| compound | symmetry | system | theory | remark | E_f [eV] |
|---|---|---|---|---|---|
| PtSe₂Br₂ | - | neutral Se vacancy in a sheet, 20-atom cell, from the pure elements | r²SCAN+rVV10 | doubtful: it includes the strain energy of another functional's geometry | 2.2 |
| CsAg₃Br₆ | P1 | neutral Br vacancy (site 6 of 6), 30-atom cell, from the pure elements | r²SCAN+D3(BJ)-ATM | - | 0.6 |